First-principles data

We ran r2SCAN+rVV10 on a C atom (in C2H6N; bonded to 3 H and N; one of 2 alike) of the adsorbed product of the step Ta(NMe2)5 → Ta(NMe2)4* + NMe2* on bare (-111) surface of monoclinic HfO2 (surface concentration Γ = 0.76 nm⁻²) (remark: the product may have lower forms) and found that its shortest bond length C-H is 1.09 Å, its longest bond length C-H is 1.10 Å, its bond length C-N is 1.45 Å and its height above the adsorbate-free surface's top heavy atom is 2.1 Å.